Calculated properties

crystal & symmetry & system & functional & remark & result \\
\hline
tantalum metal (Ta) & Im-3m & titanium atoms randomly occupying tantalum lattice sites, concentration of 12.0 per 100 host sites, no thermal vibrations, isotropic average & PBEsol + Kubo-Greenwood & spin-orbit coupling, which is left out, would probably raise it & residual resistivity 7.5 μΩ cm; residual resistivity per defect concentration 0.62 μΩ cm per % of sites \\
the gas-phase dissociative ionization e⁻ + AsMe2(OiPr) → AsMe2 + OiPr⁺ (rearranged) + 2 e⁻ & - & - & ωB97M-V//ωB97X-D3(BJ) & not checked against measurements & thermochemical threshold energy at 0 K 8.67 eV \\
Ni(CO)₃* dissociation to Ni(CO)₂* + CO* on NiAl(100)-Al & - & - & harmonic transition-state theory on optB88-vdW//rev-vdW-DF2 & the same calculation in rev-vdW-DF2 missed its lab check on barriers & log10 of the forward rate constant in s⁻¹ (200 °C) 12.4; log10 of the forward rate constant in s⁻¹ (300 °C) 12.4; log10 of the forward rate constant in s⁻¹ (400 °C) 12.5; log10 of the backward rate constant in s⁻¹ (300 °C, per site at unit coverages) 1.1 \\
outward H diffusion at the Al-terminated (110) surface of γ-TiAl & - & indices of the four-atom cell, the most weakly bound atom of an adsorbed layer of 10.2 H atoms/nm² (7 per cell), with the others left on the surface, from its most stable site up to 2.15 Å deep to that on the surface, no tunneling & rev-vdW-DF2 + harmonic transition-state theory & not checked against measurements; rough, as the saddle is mainly a motion of other atoms & log10 of the rate constant in s⁻¹ (200 °C) 4.9; log10 of the rate constant in s⁻¹ (300 °C) 6.3; log10 of the rate constant in s⁻¹ (400 °C) 7.2 \\
AlH(CH3) adsorbed on Al/Ru-terminated RuAl(110) & - & - & r2SCAN+rVV10//rev-vdW-DF2 & the same calculation in rev-vdW-DF2 missed its lab check; the slab's lower magnetic state isn't used & formation energy (against Al(s) and CH4(g)) -1.88 eV \\
Si(100)-(2×1)-H phase with all dimers doubly occupied as H–Si–Si–H & - & band of the symmetric B-Cl stretch of Cl bonded to B (mixed with the Si-B stretch of B bonded to two Cl and Si; motion of the slab's own bonds; the lower in wavenumber of 2 such; one mode per cell) at the reacting site after the step Si-H* + BCl3 → Si-BCl2* + HCl, 1.2 nm² per periodic cell & DFT (PBEsol) & the product may have lower forms; less sure, as it couples to atoms that were held & harmonic wavenumber 436 cm-1 \\
indium(III) antimonide-I & - & Sc incorporated on the In sublattice (Sc_In) & DD-RSH-CAM & this method missed its lab check & only stable charge 0.00 e \\
alpha-gallium(III) nitride & - & Zn incorporated on the Ga sublattice next to Cd incorporated on the Ga sublattice (Zn_Ga–Cd_Ga), charge -1, spin 1/2, about C1 symmetry, nucleus: Cd with 4 N at 2.15 to 2.22 Å, part of the defect, 2.22 Å from the atom with the most spin & r2SCAN on HSE06 geometries & the isotropic part lacks core polarization & isotropic ¹¹¹Cd hyperfine coupling a 253 MHz; axial ¹¹¹Cd hyperfine coupling b (A∥ = a + 2b) -35.1 MHz \\
[RuI(H₂O)₅]⁺ dissolved in water & - & octahedral, S = 0 & B3LYP-D4/C-PCM with no outer waters & - & highest harmonic wavenumber 3804 cm-1 \\
Hacac adsorbed on Al/Cu-terminated θ-CuAl2(101) & - & Hacac: acetylacetone (enol) & detailed balance with unit sticking on optB88-vdW//rev-vdW-DF2 & the same calculation in rev-vdW-DF2 missed its lab check on binding energies & log10 of the desorption rate constant in s⁻¹ (200 °C) 4.0; log10 of the desorption rate constant in s⁻¹ (300 °C) 6.5; log10 of the desorption rate constant in s⁻¹ (400 °C) 8.3 \\
near-interface H_i at the In₀.₅Ga₀.₅As(110)/Al₂O₃ interface & - & 0.1 Å into the In0.5Ga0.5As from interface 2, the lower (110) face of In0.5Ga0.5As against Al2O3, bonded to 1 As at charge +1, bonded to 1 Ga at charge -1 & TASK & one site in one model; one charge is only metastable; the same calculation in HSE06 missed its lab check & transition level above valence band of In0.5Ga0.5As (0/-1) -0.09 eV \\
one Si atom on free-standing monolayer h-BN with a single B vacancy & - & - & RPBE-D3(0) on r2SCAN+rVV10 geometries & r2SCAN+rVV10 missed the one such barrier measured; partly strain, at r2SCAN+rVV10's lattice constant & energy relative to the free atom (at the transition state for passing through) -8.74 eV; energy relative to an adatom on the pristine sheet (at the transition state for passing through) -8.08 eV \\
amorphous In-Zn oxide (In:Zn = 1:1) & - & O atom (bonded to 2 In and 1 Zn; 3.63 Å from the defect) at an O vacancy holding one H (charge +1; as H on metal; the missing O was bonded to 3 In; nearest metals In at 1.9 Å, In at 2.3 Å, In at 2.6 Å, Zn at 3.3 Å and Zn at 3.3 Å) & r2SCAN meta-GGA & not checked against measurements; a learned potential made the glass; includes a lasting rearrangement of the glass; without the cell's charged background, about 0.2 eV higher per unit of positive charge; with the core hole its sign may differ & initial-state O 1s binding-energy shift (relative to its element's mean in the defect-free film) 0.19 eV; initial-state O 1s binding-energy shift (relative to the same atom without the defect) 0.12 eV \\
Au at the coincidence boundary between Mo (110) and Ru (0001) & - & one impurity atom per 1.05 nm², near-coincidence match of 15:16 surface cells, in-plane rotation 24.7°, misfit accommodated by straining the ruthenium 3% and 0.9% & r2SCAN meta-GGA & not checked against measurements; an idealized interface, with no sites tried inside the Ru & free-surface segregation energy from a substitutional site in bulk Mo (negative if bound) (solute on the Ru fracture surface) -1.40 eV \\
reaction Si(OH)₃-SiH(SiH₃)₂ + H2O (Si-Si cleavage, aqueous, Si cluster model) & - & 3 additional explicit water molecules, pure water, associative mechanism & ωB97M-V/SMD//B3LYP-D4 & this method missed its lab check & Gibbs energy barrier at 25 °C (largest rise from the reactants or any minimum reached first) 85.6 kJ/mol; log10 of the Eyring rate per bond in s⁻¹ (25 °C, in pure water) -2.2 \\
reaction Rh(acac)(cod)* → Rh(cod)* + acac* on Rh(211) precovered with 11.2 B per nm² & - & 1.78 nm² cell, acac: acetylacetonate, cod: 1,5-cyclooctadiene & r2SCAN+rVV10//rev-vdW-DF2 & the same calculation in rev-vdW-DF2 missed its lab check on clean surfaces' barriers; the surface itself rearranges; the slab's lower magnetic state isn't used & activation barrier from the adsorbed reactant 0.49 eV \\
the aqueous cleavage of the Si-Si bond of Si(OH)3-Si(OH)3 (a cluster model of silicon) by HF & - & 3 further explicit waters, etchant at 1 mol/L, associative path & ωB97M-V/SMD//B3LYP-D4 & this method missed its lab check & Gibbs energy of the reactant complex relative to the separated reactants (25 °C) 23.4 kJ/mol; Gibbs energy of the first transition state relative to the separated reactants (Si-F forms, 25 °C) 51.3 kJ/mol; Gibbs energy of the first intermediate relative to the separated reactants (adduct, 25 °C) 39.1 kJ/mol; Gibbs energy of the second transition state relative to the separated reactants (Si-Si breaks, 25 °C) 79.5 kJ/mol; Gibbs energy of the second intermediate relative to the separated reactants (with the bond broken and a new group on the center, 25 °C) 46.0 kJ/mol; Gibbs energy of the third transition state relative to the separated reactants (2 H transfers, 25 °C) 58.5 kJ/mol \\
zinc-blende ZnSe & F-43m & Sb incorporated on the Zn sublattice (Sb_Zn), charge state +1, free-carrier scattering neglected, defect concentration 1 × 10²⁰ cm⁻³ & r2SCAN + T-matrix and Boltzmann transport & this method missed its lab check on dopants that give free carriers; the defect's scattering is probably a little low & lattice thermal conductivity at 300 K (free paths limited by boundaries to 20 nm) 3.20 W/(m K); lattice thermal conductivity at 300 K (free paths limited by boundaries to 100 nm) 5.29 W/(m K); lattice thermal conductivity at 300 K (free paths limited by boundaries to 1000 nm) 7.40 W/(m K) \\
clean rutile GeO₂(110) & - & ordered monolayer of the carboxylic acid C13H26O2 (R-COOH → RCOO* + H*, R = dodecyl, H* on a surface anion), coverage 3.74 molecules nm⁻², 2 per surface cell & optB88-vdW on rev-vdW-DF2 geometries & not checked against measurements; sensitive to the slab's thickness & reaction energy per molecule (from the uncoated surface and the gas, negative if favourable) -3.38 eV \\
bare CoSi2(111), ending in a Si-Co-Si trilayer & - & Cl atom (in Cl5W; bonded to W; Cl-W 2.27 Å; one of 2 alike) of reacted WCl6 (split into Cl5W (on Co and Si) and Cl (on Si)), coverage 0.91 per nm² & PBEsol ΔSCF on r2SCAN+rVV10 geometries & its lab check passed, but had no case like this; other products may be lower & core-level Cl 2p3/2 binding energy (from the Fermi level, calibrated to one measured line) 198.13 eV \\
amorphous Ga-Zn oxide (Ga:Zn = 5:1) & - & O atom (bonded to 1 Ga and 2 Zn; 2.66 Å from the defect) at interstitial H (charge -1; as H on metal; nearest metals Ga at 1.6 Å, Zn at 2.2 Å, Zn at 2.8 Å, Ga at 2.9 Å and Ga at 3.0 Å) & LAK on r2SCAN geometries & such values missed their lab check; a learned potential made the glass; usually not the lowest form at this charge & quadrupole coupling C_Q of ¹⁷O 5.20 MHz \\
fluorinated monoclinic HfO2(001), with 7.6 bridging F per nm² & - & Cl atom (bonded to Zr, and to Hf of the surface; one of 2 alike) of intact adsorbed ZrCl4, coverage 0.95 per nm² & HSE06 ΔSCF on r2SCAN+rVV10 geometries & its lab check passed, but had no case like this; one of several forms of this termination; the surface is metastable, as it has a lower form & core-level Cl 2p3/2 binding energy (from the vacuum level of the adsorbate-free surface, calibrated to one measured line) 204.75 eV \\
bixbyite In2O3 & Ia-3 & Sn on In's site next to interstitial O, charge 0, spin 1/2, on the In site with 6 O at a mean 2.19 Å, about C1 symmetry & DD-PBE0 on HSE06 geometries & this charge is never the stable one & net spin on all the In atoms -0.01 electrons; net spin on all the O atoms 1.01 electrons; net spin on all the Sn atoms -0.01 electrons \\
thermal ALD of Ni on Ni(111) from NiCp(NO), then H2 & - & doses: 10 Pa for 2 s then 100 Pa for 10 s, with 5 s purges & a mean-field microkinetic model on RPBE//rev-vdW-DF2 (worse than guessing on published processes) & this model missed its lab check; the model has no sink for the precursor's carbon, so any that stays limits growth; no sign that the precursor is stable & highest temperature of the ALD window (scanned from 50 to 400 °C) 400 °C \\